zinc titanium nitride (Pna2<sub>1</sub>, No. 33) was studied in r2SCAN, where its crystal density equals 4.90 g/cm3 and its energy of cohesion equals 5.00 eV per atom.

Within r²SCAN+rVV10, MoIn<sub>4</sub>S<sub>2</sub> (P3m1, No. 156) is found to have a crystal density of 6.51 g/cm3, a signed distance to the hull of all other phases (positive above) of 40 meV/atom, an energy of cohesion of 3.64 eV per atom and a density of states at the Fermi level of 0.32 per eV per atom.

Within r2SCAN, Na<sub>2</sub>SnI<sub>4</sub> (P-1, No. 2) is found to have a crystal density of 4.09 g/cm3, a signed distance to the hull of all other phases (positive above) of 20 meV/atom and an energy of cohesion of 2.55 eV per atom.

Within r2SCAN, La2MgGeO6 (R-3) is found to have a crystal density of 6.66 g/cm3, a signed distance to the hull of all other phases (positive above) of -22 meV/atom and an energy of cohesion of 6.17 eV per atom.